Calculated properties

Cl₆Cs₂KY [P2₁/c] by r²SCAN+rVV10 => mean Bader charge (Cs) 0.88 e, mean Bader charge (K) 0.85 e, mean Bader charge (Y) 2.18 e, mean Bader charge (Cl) -0.80 e
Se₇Sn₄U [Cm] by r²SCAN+rVV10 => mean Bader charge (U) 1.94 e, mean Bader charge (Sn) 1.03 e, mean Bader charge (Se) -0.87 e